DFT results

## W3Mo2Ge4Si6 (I4mm)
PET-OMat-S (machine-learned potential) results
elastic constant C44: 145.2 GPa
Poisson's ratio (Hill average): 0.199